DFT results

When anatase TiO2 (I41/amd) doped with Sb on 6.25% of the Ti sites (1.8×10²¹ cm⁻³) (periodic dopants in the neutral charge state, lattice vectors of the r2SCAN-relaxed undoped host, spin-orbit effects omitted) is calculated with TASK on r²SCAN geometries (remark: the same calculation in HSE06 missed its lab check), the optical effective mass along c (undoped host with as many electrons in rigid bands) is 13.3 m_e and the optical effective mass perpendicular to c (undoped host with as many electrons in rigid bands) is 0.774 m_e.